Crystal, Space group, Case, Functional, Remark, Ionization potential [eV]
NaMnCl3, R-3, "(10-11) surface, 10.8 Å film", GGA-PBEsol, -, 5.20
Al₂Te₅, No. 12, "two-dimensional crystal, N = 2 layers", r²SCAN+D3(BJ), -, 5.03
CdMgSSe, No. 8, "(0 1 0) surface, 8.3 Å slab", HISS, -, 7.09
Ag₂InO₄Sc, No. 164, "(10-10) surface, 11.2 Å slab", TM, -, 5.34
Cl₂CrO₂Tl, No. 25, "two-dimensional crystal, N = 2 layers", r²SCAN, doubtful, 6.90
As₂SiSr, -, "(110)-oriented slab, ~10 Å thick, indexed on the ordered crystal's axes, outermost As replaced by P", r²SCAN, -, 4.31
HKSn, No. 40, "(1 0 0) surface, 11.7 Å slab", LDA, -, 3.04
CdSeTe₄Zn₄, No. 160, "(11-20) surface, 6.4 Å slab", HSE, -, 5.85
AuSbSrTe₃, No. 11, "(0 1 0) surface, 4.4 Å slab", GGA-PBEsol, -, 4.59
Ca2CdAsBi, Cmc21, "(110) surface, 8.6 Å film", r²SCAN, -, 3.18
HgZn2SSe2, I-4m2, "(100) surface, 4.0 Å film", r²SCAN, -, 5.49
KMoPO5Cl, P4/nmm, "(100) surface, 12.9 Å film", LDA, -, 5.18
Fr₂I₄Sn, No. 139, "(0 0 1) surface, 9.6 Å slab", GGA-PBEsol, -, 4.08
double perovskite O₆Sr₂TaY, -, "(0 1 0) surface, 5.9 Å slab", r²SCAN, -, 5.14
HLuTe, No. 187, "(11-20) surface, 5.8 Å slab", HSE, -, 4.91
BaO₃, No. 41, "(0 1 0) surface, 14.3 Å slab", HSE, -, 5.27
Mo2SSeTe2, C2/m, "sheet, 2 layers", LDA, -, 4.20
Br₄I₂Rb₂Ti, No. 12, "(1 1 0) surface, 12.4 Å slab", GGA-PBEsol, -, 5.80
Ba₃MoO₆, No. 12, "(0 1 0) surface, 12.1 Å slab", r²SCAN, "doubtful: the cells may differ in a second way, such as a distortion that only some of them made, so their differences needn't come from the stated change", 4.73
IrNaS₂, No. 164, "(10-10) surface, 12.6 Å slab", HSEsol, -, 5.19
AmI₂, No. 14, "(0 0 1) surface, 15.2 Å slab", HISS, -, 5.11
GaInNa₂Se₄, No. 82, "(1 0 0) surface, 16.8 Å slab", BEEF-vdW, -, 5.74
pyrite-type N₂Si, -, "(0 0 1) surface, 6.7 Å slab", HSEsol, -, 6.67
Ba₂HgPSb, No. 11, "(1 0 0) surface, 7.6 Å slab", GGA-PBEsol, -, 3.03